{"formula": "In3GaSe3S", "sg": "P3m1", "xc": "r²SCAN+D3(BJ)", "remark": "doubtful: it includes the strain energy of another functional's geometry", "formation energy [eV per atom]": -0.68}
{"formula": "TiSi (titanium monosilicide)", "sg": "Cmmm, no. 65", "case": "biaxially strained by +1.5% in the (001) plane", "xc": "PBE", "volume [Å³ per atom]": 14.9}
{"formula": "CNNbTa", "sg": "Amm2, no. 38", "case": "Pm before optimization", "xc": "PBEsol", "density of states within about 0.4 eV of the Fermi level [states/eV per atom]": 0.412}
{"formula": "Ga₂PSb", "sg": "Ima2, no. 46", "xc": "r²SCAN", "energy relative to the R3m order [meV/atom]": -6.359}
{"formula": "AlAs₃Ga₂", "sg": "P3m1, no. 156", "case": "fixed In₂AlAs₃ cell", "xc": "HSE03", "theoretical smallest direct gap [eV]": 0.450}
{"formula": "HfTaNbC3", "sg": "P3m1", "xc": "MACE-MPA-0 (machine-learned potential)", "shear modulus (Hill average) [GPa]": 208.6, "Young's modulus (Hill average) [GPa]": 517.2, "elastic constant C11 [GPa]": 593.6, "elastic constant C12 [GPa]": 181.8, "elastic constant C13 [GPa]": 209.6, "elastic constant C33 [GPa]": 590.9}
{"formula": "NiZr₂", "sg": "I4/mcm, no. 140", "case": "biaxially strained by +2.4% in the (001) plane", "xc": "LDA", "strain normal to the (001) plane [%]": -2.576}
{"formula": "wurtzite magnesium telluride", "sg": "P6₃mc, no. 186", "case": "ε_biax = -3.6% in the (0001) plane, all other strains zero", "xc": "SevenNet-0+D3(BJ) (machine-learned potential)", "energy relative to the unstrained cell [meV/atom]": 24.49, "mean in-plane stress, positive in tension [GPa]": -3.615}
{"formula": "Au₃Ni₃Sn₂", "sg": "P-6m2, no. 187", "xc": "AM05", "density of states within about 0.2 eV of the Fermi level [states/eV per atom]": 0.583}
{"formula": "In2GaAlO6", "sg": "R3", "xc": "PW91", "remark": "doubtful: it includes the strain energy of another functional's geometry", "formation energy [eV per atom]": -1.97}
{"formula": "AgBiEu", "sg": "P6₃/mmc, no. 194", "case": "ε_biax = +3% in the (0001) plane, all other strains zero", "xc": "PBE", "net magnetic moment [μB per atom]": 2.34}
{"formula": "antiperovskite InNSc₃", "case": "ε_biax = -4.5% in the (001) plane, all other strains zero", "xc": "PBE", "density of states within about 0.2 eV of the Fermi level [states/eV per atom]": 0.419, "energy relative to the unstrained cell [meV/atom]": 69.00, "mean in-plane stress, positive in tension [GPa]": -15.54}
{"formula": "C₂NbTa", "sg": "P4/mmm, no. 123", "case": "-0.75% axial strain in the [110] direction", "xc": "TPSS", "density of states within about 0.2 eV of the Fermi level [states/eV per atom]": 0.331, "mean Fermi velocity [10⁵ m/s]": 8.693, "energy relative to the unstrained cell [meV/atom]": 1.151, "uniaxial stress, positive in tension [GPa]": -4.528}
{"formula": "Mg2GeO4", "sg": "P-3m1", "case": "-0.5% biaxial strain in the (0001) plane", "xc": "r²SCAN", "hole mass (harmonic mean over directions) [m_e]": 5.115}
{"formula": "Ga₂O₆ScY", "sg": "P-3m1, no. 164", "case": "biaxially strained by +1.5% in the (10-10) plane", "xc": "PBEsol", "hole mass (harmonic mean over directions) [m_e]": 1.160, "energy relative to the unstrained cell [meV/atom]": 4.052, "mean in-plane stress, positive in tension [GPa]": 3.887}
{"formula": "BSW₄", "sg": "I-4m2, no. 119", "xc": "AM05", "density of states within about 0.2 eV of the Fermi level [states/eV per atom]": 0.610}